DFT results

BEEF-vdW on rescaled rev-vdW-DF2 geometries predicts that Mo/Si-terminated tetragonal MoSi₂(110) with one Si atom 2.3 Å below the surface replaced by B (remark: the same calculation in rev-vdW-DF2 missed its lab check on pure metals) has a formation energy of substitutional B at the Si site relative to BH₃(g) − 3/2 H₂(g) and Si(s) of 0.70 eV and a segregation energy E_seg with respect to the same type of site at a depth of 4.5 Å (negative if this site is favoured) of -0.10 eV. RPBE on rescaled rev-vdW-DF2 geometries gives C in place of one Ta atom 1.2 Å below the Si-terminated TaSi2(10-12) surface (C relaxes off the site) (remark: the same calculation in rev-vdW-DF2 missed its lab check on pure metals; metastable, as the impurity lies lower away from the site) a substitutional incorporation energy (C supplied by gaseous CH₄ minus 2 H₂, displaced Ta going to crystalline Ta) of 4.92 eV. rev-vdW-DF2 predicts that Ti_Co in CoSi(100) (Co/Si-terminated, site depth 0.1 Å) (remark: this method missed its lab check on pure metals; the clean slab may be magnetic) has a formation energy of substitutional Ti on the Co site, referenced to solid Ti and ferromagnetic solid Co of 0.37 eV. r²SCAN gives Sn on Ta's site in amorphous Ta36Si14N50 (mean over sites) (remark: not checked against measurements; a learned potential made the glass; the glass settled further at some sites; only 1 site gave a value) a formation energy of the substitutional atom, bulk Sn and Ta references of 3.13 eV. rev-vdW-DF2 gives Ga substituting for one W atom at a depth of 1.2 Å in Si-terminated tetragonal WSi₂(112) (Ga relaxes off the site) (remark: this method missed its lab check on pure metals) a formation energy of substitutional Ga at the W site relative to GaH₃(g) − 3/2 H₂(g) and W(s) of 0.60 eV and a segregation energy E_seg with respect to the same type of site at a depth of 5.1 Å (negative if this site is favoured) of -1.06 eV. r2SCAN+rVV10 on rescaled rev-vdW-DF2 geometries gives the F_Zr defect 4.6 Å beneath the Si-terminated (021) surface of ZrSi₂ (axes c < a < b, F relaxes off the site) (remark: the same calculation in rev-vdW-DF2 missed its lab check on pure metals) a substitution energy of F for Zr (F referenced to gas-phase HF minus ½ H₂, Zr to solid Zr) of 4.82 eV. RPBE on rescaled rev-vdW-DF2 geometries predicts that the Ag_Ni defect 2.1 Å beneath the Al/Ni-terminated (110) surface of NiAl (remark: the same calculation in rev-vdW-DF2 missed its lab check on pure metals) has a formation energy of substitutional Ag on the Ni site, referenced to solid Ag and ferromagnetic solid Ni of 1.56 eV and a segregation energy E_seg with respect to the same type of site at a depth of 4.2 Å (negative if this site is favoured) of -0.16 eV. BEEF-vdW on rescaled rev-vdW-DF2 geometries gives I substituting for one Ir atom at a depth of 2.3 Å in Al/Ir-terminated IrAl(110) (remark: the same calculation in rev-vdW-DF2 missed its lab check on pure metals) a substitution energy of I for Ir (I referenced to gas-phase HI minus ½ H₂, Ir to solid Ir) of 5.68 eV and a segregation energy E_seg with respect to the same type of site at a depth of 4.4 Å (negative if this site is favoured) of -1.40 eV. r2SCAN+rVV10 on rescaled rev-vdW-DF2 geometries gives the C_Ti defect 4.0 Å beneath the Al-terminated (110) surface of Al₃Ti (C relaxes off the site) (remark: the same calculation in rev-vdW-DF2 missed its lab check on pure metals) a substitutional incorporation energy (C supplied by gaseous CH₄ minus 2 H₂, displaced Ti going to crystalline Ti) of 4.62 eV. RPBE on r2SCAN geometries predicts that Cu on Zr's site in amorphous Ru50Zr50 (mean over sites) (remark: not checked against measurements; a learned potential made the glass; only 1 site gave a value) has a formation energy of the substitutional atom, bulk Cu and Zr references of 1.65 eV. r2SCAN+rVV10 on rescaled rev-vdW-DF2 geometries predicts that Cu in place of one Al atom in the top plane of the Al-terminated RuAl(100) surface (remark: the same calculation in rev-vdW-DF2 missed its lab check on pure metals) has an E_sub (Cu replacing Al, solid Cu and Al as references) of 1.64 eV and a segregation energy E_seg with respect to the same type of site at a depth of 5.8 Å (negative if this site is favoured) of -0.86 eV. rev-vdW-DF2 gives Ti in place of one Rh atom 4.5 Å below the stepped Rh(211) surface (remark: this method missed its lab check on pure metals) an E_sub (Ti replacing Rh, solid Ti and Rh as references) of -2.25 eV. RPBE on rescaled rev-vdW-DF2 geometries predicts that a substitutional Ga impurity at a lattice site 4.4 Å beneath the (111) surface of Ir (remark: the same calculation in rev-vdW-DF2 missed its lab check on pure metals) has a formation energy of substitutional Ga at the Ir site relative to GaH₃(g) − 3/2 H₂(g) and Ir(s) of -1.31 eV. RPBE on rescaled rev-vdW-DF2 geometries predicts that In-substituted Nb(110) (one host atom replaced in the top layer) (remark: the same calculation in rev-vdW-DF2 missed its lab check on pure metals) has a formation energy of substitutional In at the Nb site relative to InH₃(g) − 3/2 H₂(g) and Nb(s) of -2.67 eV and a segregation energy E_seg with respect to the same type of site at a depth of 4.6 Å (negative if this site is favoured) of -0.90 eV. RPBE on rescaled rev-vdW-DF2 geometries gives a single S_Al defect 2.3 Å beneath the Al-terminated (001) surface of θ-CuAl₂ (S relaxes off the site) (remark: the same calculation in rev-vdW-DF2 missed its lab check on pure metals; metastable, as the impurity lies over 1 eV lower away from the site) a substitutional formation energy E_f (μ_S from gaseous H₂S minus H₂, μ_Al from bulk solid Al) of 1.06 eV and a segregation energy E_seg with respect to the same type of site at a depth of 4.7 Å (negative if this site is favoured) of 0.05 eV. r2SCAN+rVV10 on rescaled rev-vdW-DF2 geometries predicts that substitutional Mo at a top-layer Si site of the Si-terminated NiSi₂(111) surface (Mo relaxes off the site) (remark: the same calculation in rev-vdW-DF2 missed its lab check on pure metals) has an E_sub (Mo replacing Si, solid Mo and Si as references) of 0.73 eV and a segregation energy E_seg with respect to the same type of site at a depth of 4.6 Å (negative if this site is favoured) of -0.37 eV. RPBE on rescaled rev-vdW-DF2 geometries predicts that Br substituting for one Si atom in the top layer of the Ni/Si-terminated NiSi(111) surface (axes b < a < c) (remark: the same calculation in rev-vdW-DF2 missed its lab check on pure metals; metastable, as the impurity lies lower away from the site) has a substitution energy of Br for Si (Br referenced to gas-phase HBr minus ½ H₂, Si to solid Si) of 0.35 eV and a segregation energy E_seg with respect to the same type of site at a depth of 4.9 Å (negative if this site is favoured) of -3.27 eV. RPBE on rescaled rev-vdW-DF2 geometries gives substitutional In at a top-layer Si site of the Si-terminated CoSi₂(111) surface (remark: the same calculation in rev-vdW-DF2 missed its lab check on pure metals; the thin clean slab is slightly more stable with its upper planes slid) a formation energy of substitutional In at the Si site relative to InH₃(g) − 3/2 H₂(g) and Si(s) of -1.36 eV and a segregation energy E_seg with respect to the same type of site at a depth of 6.1 Å (negative if this site is favoured) of -1.70 eV. rev-vdW-DF2 predicts that Sn in place of one Mo atom 2.5 Å below the Mo(111) surface (remark: this method missed its lab check on pure metals) has a formation energy of substitutional Sn on the Mo site (relative to bulk solid α-Sn and Mo) of 1.27 eV and a segregation energy E_seg with respect to the same type of site at a depth of 5.2 Å (negative if this site is favoured) of 0.18 eV. BEEF-vdW on rescaled rev-vdW-DF2 geometries predicts that a substitutional W impurity at a lattice site 2.5 Å beneath the (110) surface of Cu (remark: the same calculation in rev-vdW-DF2 missed its lab check on pure metals) has an E_sub (W replacing Cu, solid W and Cu as references) of 2.14 eV and a segregation energy E_seg with respect to the same type of site at a depth of 3.7 Å (negative if this site is favoured) of -0.02 eV. rev-vdW-DF2 gives P in place of one Ni atom in the top plane of the ferromagnetic Ni(100) surface (remark: this method missed its lab check on pure metals) a reaction energy for substituting P for Ni, consuming PH₃(g) and releasing 3/2 H₂(g) and ferromagnetic Ni(s) of -2.20 eV and a segregation energy E_seg with respect to the same type of site at a depth of 5.2 Å (negative if this site is favoured) of -0.89 eV. r2SCAN+rVV10 on rescaled rev-vdW-DF2 geometries gives one silver atom incorporated in MnP-type RhSi at the silicon lattice site 4.2 Å below the (011) surface terminated by silicon (axes b < a < c) (remark: the same calculation in rev-vdW-DF2 missed its lab check on pure metals) an E_sub (Ag replacing Si, solid Ag and Si as references) of 3.67 eV. rev-vdW-DF2 predicts that Mg_Al in Al₃Sc(111) (Al/Sc-terminated, site depth 4.9 Å) (remark: this method missed its lab check on pure metals) has an E_sub (Mg replacing Al, solid Mg and Al as references) of 0.58 eV. RPBE on rescaled rev-vdW-DF2 geometries gives a substitutional Ag impurity at a lattice site 4.6 Å beneath the (110) surface of Ta (remark: the same calculation in rev-vdW-DF2 missed its lab check on pure metals) an E_sub (Ag replacing Ta, solid Ag and Ta as references) of 0.77 eV.